Simulation summary

## romarchite (SnO), Sn-site Re
DD-RSH-CAM results
remark: an unsure finite-size correction; spin-orbit coupling matters here, and is left out; less sure for a partly filled d or f shell; the host's gap may be too wide; this method missed its lab check
(+1/0) donor level above the valence band: 0.27 eV